Calculated properties

KSiAs in P63mc by r2SCAN+rVV10 → formation enthalpy -0.3 eV per atom
Pt2SnBi in P-6m2 by r²SCAN → formation enthalpy -0.4 eV per atom